Compound, Symmetry, Case, Method, Result
TaCrGe, -, "(10-10) slab, about 12 Å thick, orientation given in the ordered crystal's axes, with tungsten in place of the outermost tantalum", HISS, average DOS within approximately ±0.2 eV of the Fermi level 0.256 states/eV per atom; spin polarization P close to the Fermi level -6.12 %; max. atomic spin moment ms 3.145 μB
Sr3YZn4, "P4/mmm, tetragonal", -, HSE06, average DOS within approximately ±0.2 eV of the Fermi level 0.607 states/eV per atom
MgZr2Mo, P4/mmm, "(110) surface, 9.6 Å film", HSE12s, average DOS within approximately ±0.2 eV of the Fermi level 0.989 states/eV per atom
Mn3Co2, C2/m, -, r²SCAN, average DOS within approximately ±0.2 eV of the Fermi level 1.361 states/eV per atom